Calculated properties

1. an isolated pair of neutral Cd and Pt atoms, lowest electronic state found, head-on collision, by centre-of-mass energy: scalar-relativistic ωB97M-V (remark: not checked against measurements; lacks spin-orbit coupling, which matters here) minimum interatomic separation R_min in a collision at 1 eV 2.051 Å, minimum interatomic separation R_min in a collision at 3 eV 1.940 Å, minimum interatomic separation R_min in a collision at 10 eV 1.750 Å, minimum interatomic separation R_min in a collision at 30 eV 1.525 Å, minimum interatomic separation R_min in a collision at 100 eV 1.248 Å